Au5Cu6Sb (Immm, No. 71) / r2SCAN / ⟨q_Bader⟩(Cu): 0.32 e / ⟨q_Bader⟩(Au): -0.42 e / ⟨q_Bader⟩(Sb): 0.19 e
Na2CoH5 (P4/mmm) / r2SCAN / ⟨q_Bader⟩(Na): 0.86 e / ⟨q_Bader⟩(Co): 0.50 e / ⟨q_Bader⟩(H): -0.44 e
TiNa5Cl8 (Cmmm, No. 65) / r2SCAN+U+rVV10 / ⟨q_Bader⟩(Na): 0.88 e / ⟨q_Bader⟩(Ti): 1.93 e / ⟨q_Bader⟩(Cl): -0.79 e
RhWTaTi (F-43m, No. 216) / r2SCAN / ⟨q_Bader⟩(Ti): 1.39 e / ⟨q_Bader⟩(Ta): 0.96 e / ⟨q_Bader⟩(W): -0.94 e / ⟨q_Bader⟩(Rh): -1.40 e
ReNb (Pm-3m, No. 221) / r2SCAN / ⟨q_Bader⟩(Nb): 1.15 e / ⟨q_Bader⟩(Re): -1.15 e
SnIn4ZrMg2 (I4/mmm, No. 139) / r2SCAN / ⟨q_Bader⟩(Mg): 1.46 e / ⟨q_Bader⟩(Zr): 0.77 e / ⟨q_Bader⟩(In): -0.80 e / ⟨q_Bader⟩(Sn): -0.48 e
Ag5MgSr6 (Immm, No. 71) / r2SCAN / ⟨q_Bader⟩(Sr): 1.26 e / ⟨q_Bader⟩(Mg): -0.59 e / ⟨q_Bader⟩(Ag): -1.39 e
Y5SnS4 (I4/m) / r2SCAN / ⟨q_Bader⟩(Y): 1.74 e / ⟨q_Bader⟩(Sn): -2.02 e / ⟨q_Bader⟩(S): -1.67 e
IrPd2Se2 (Ibam, No. 72) / r2SCAN / ⟨q_Bader⟩(Pd): 0.10 e / ⟨q_Bader⟩(Ir): -0.03 e / ⟨q_Bader⟩(Se): -0.08 e
Zn3Ag2 (Immm, No. 71) / r2SCAN / ⟨q_Bader⟩(Ag): -0.20 e / ⟨q_Bader⟩(Zn): 0.13 e
ZnCuHf2 (Amm2, No. 38) / r2SCAN / ⟨q_Bader⟩(Hf): 1.20 e / ⟨q_Bader⟩(Cu): -1.27 e / ⟨q_Bader⟩(Zn): -1.14 e
WTa4C5 (R-3m, No. 166) / r2SCAN / ⟨q_Bader⟩(Ta): 2.01 e / ⟨q_Bader⟩(W): 1.70 e / ⟨q_Bader⟩(C): -1.95 e